Computed values

According to r²SCAN, rhombohedral LuK3Br6 [R-3c] has an electronic permittivity by r2SCAN of 2.80.
According to r2SCAN+U, tetragonal MnMg2O4 [P4122] (remark: the magnetic order is undecided) has a net magnetic moment of 0.4 μB/atom.
At the r²SCAN level, hexagonal Ni9Fe3V2P7 [P-6] shows a formation energy of -0.5 eV/atom.
According to r²SCAN, cubic RhPSe [P213] has a volume of 16 Å³/atom.